Calculated properties

Calculations on thermal ALD of Ru on Ru(10-11) from Ru(1,3-cyclohexadiene)(CO)3, followed by CH3OH (doses: 10 Pa for 2 s then 100 Pa for 10 s, with 5 s purges, chd: 1,3-cyclohexadiene) with a mean-field microkinetic model on optB88-vdW//rev-vdW-DF2 (worse than guessing on published processes) (remark: this model missed its lab check; the precursor already loosens a ligand as it lands; the model has no sink for the precursor's carbon, so any that stays limits growth; unlimited, CVD-like growth from an endless supply of gas, with solid C favoured; not yet steady) yield a net Ru growth per cycle (200 °C) of 1100 atoms/nm² and a net Ru growth per cycle (300 °C) of 2700 atoms/nm².